DFT results

When the (110) surface of LuNi [Pm-3m] (no spin) is calculated with DFT-r2SCAN, the work function Φ is 3.45 eV.

We ran DFT-r2SCAN on the (111) surface of ThB2C2 [P4/mbm] and found that its work function Φ is 2.85 eV.

We ran DFT-r2SCAN on the (0001) Ti<sub>6</sub>Ta<sub>3</sub>Sn<sub>4</sub>C<sub>6</sub> surface [R-3m, rhombohedral] and found that its work function Φ is 5.04 eV.

When the (01-18) PtGaSi surface [R-3m, rhombohedral] is calculated with DFT-r2SCAN, the work function Φ is 4.79 eV.

When the (001) LiBaPd surface [Pnma, orthorhombic] is calculated with DFT-r2SCAN, the work function Φ is 2.15 eV.

We ran DFT-r2SCAN on the (001) CaIrIn<sub>4</sub> surface [Pmma, orthorhombic] and found that its work function Φ is 3.45 eV.

When the (10-11) Zr<sub>3</sub>O<sub>2</sub> surface [R-3c, rhombohedral] is calculated with DFT-r2SCAN, the work function Φ is 2.91 eV.

When the (10-14) ScHfN<sub>2</sub> surface [R-3m, rhombohedral] is calculated with DFT-PBEsol, the work function Φ is 2.22 eV.

When the (101) surface of ZrRhSb [Pnma] is calculated with DFT-r2SCAN, the work function Φ is 3.86 eV.

When the (11-22) YTh<sub>2</sub> surface [P6/mmm, hexagonal] is calculated with DFT-r2SCAN, the work function Φ is 3.22 eV.

When the (0001) Cs<sub>2</sub>Au surface [P-3m1, trigonal] is calculated with r2SCAN+rVV10, the work function Φ is 2.11 eV.

We ran DFT-r2SCAN on the (10-10) surface of CdZr4N3 [P63/mmc] and found that its work function Φ is 3.12 eV.